Computed values

formula; case; theory; remark; net Rh growth per cycle (200 °C) [atoms/nm²]; net Rh growth per cycle (300 °C) [atoms/nm²]
Rh growth on Rh(111) by thermal ALD with dicarbonyl(ethylcyclopentadienyl)rhodium followed by NH3 and then H2; doses: 10 Pa for 2 s then 100 Pa for 10 s then 100 Pa for 10 s, with 5 s purges; a mean-field microkinetic model on optB88-vdW//rev-vdW-DF2 (worse than guessing on published processes); "this model missed its lab check; the model has no sink for the precursor's carbon, so any that stays limits growth; self-limited growth, with solid C favoured"; 1.6; 11